- BeAg₂SnSe₄ (space group I-4): GW (G₀W₀@r2SCAN) calculated band gap 1.41 eV
- ordered Hg₀.₄Zn₀.₆S₀.₂Te₀.₈ (space group R3m): DFT-HSE06 calculated smallest direct gap 0.484 eV, hole mass (harmonic mean over directions) 0.158 m_e
- zinc orthosilicate (Zn₂SiO₄) (space group I-42m): DFT-PBEsol static permittivity 6.8 [experiment: Zn2SiO4 (willemite, R-3): static permittivity 6.6 (ceramic, at microwave frequency)]
- Ni₆SiGa (space group P4/mmm): DFT-r2SCAN density 8.698 g/cm³, mean distance to the nearest neighbour 2.446 Å, lattice constant a 3.503 Å, lattice constant c 7.001 Å, mean distance from the Ga site to its 12 nearest neighbours 2.504 Å
- IrNiSn₄ (space group R-3m): DFT-HSE06 energy of formation -0.28 eV per atom
- CaSc₂ZrO₆ (space group R-3): MACE-MPA-0 (machine-learned potential) (remark: without LO-TO splitting) top optical phonon 668 cm⁻¹
- YCo₃B₂ (space group P6/mmm), 20 GPa: DFT-PBEsol (remark: without LO-TO splitting) top optical phonon 711 cm⁻¹
- Pb4Se3S (space group Cm), on the lattice of Sn4Se3S: DFT-HSE06 calculated smallest direct gap 1.780 eV
- Nb₆PtAu (space group Pm-3): DFT-PBEsol volume 17.1 Å³ per atom
- AuSiAs (space group R3m), under uniaxial strain of -1.5% in the [11-20] direction: DFT-r2SCAN static permittivity 12.0
- La2Ag3Ga (space group Cm): AM05 density of states within about 0.2 eV of the Fermi level 0.747 states/eV per atom
- ordered Al₀.₇₅Ga₀.₂₅P₀.₅As₀.₅ (space group Amm2), under uniaxial strain of +1.6% in the [100] direction: DFT (LDA) (remark: doubtful) mean electronic relative permittivity 9.851, long-wavelength refractive index (mean over directions) 3.139
- HfMoSi2C4 (space group P3m1), +2% biaxial strain in the (0001) plane, other dimensions held: HSE03 (remark: doubtful: the average over energy may be far from the value at the Fermi level itself, and can even change the other way) density of states within about 0.2 eV of the Fermi level 0.279 states/eV per atom
- Cd2SeS (space group Cmmm): MACE-MPA-0 (machine-learned potential) volume 29.6 Å³ per atom
- ordered Cd₀.₅Mg₀.₅S₀.₅Se₀.₅ (space group Cm): DFT-HSE06 lowest optical phonon at the zone centre (negative if imaginary) 40.70 cm⁻¹
- V₃Mo₂ (space group R-3m), -2.25% [0001] uniaxial strain, lateral dimensions fixed: PET-OMat-S (machine-learned potential) lowest optical phonon at the zone centre (negative if imaginary) 204.4 cm⁻¹